Calculated properties

At the rev-vdW-DF2 level, Al(CH3)3 adsorbed on Al-terminated θ-CuAl2(001) precovered with 2.2 hfac per nm² (1.83 nm² cell, hfac: hexafluoroacetylacetonate) (remark: the layer rearranges into a lower form than its reference; the search may have missed a lower arrangement of the layer) shows a shortest bond from adsorbate C to surface Al of 2.54 Å and a longest Al-C bond length within the adsorbate of 2.02 Å. According to rev-vdW-DF2, CH<sub>3</sub>CCH<sub>2</sub> adsorbed on the (110) facet of Al<sub>3</sub>Ti with Al as the terminating layer has a shortest bond from adsorbate C to surface Al of 2.05 Å, a C-H bond length within the adsorbate of 1.10 Å and a longest C-C bond length within the adsorbate of 1.50 Å.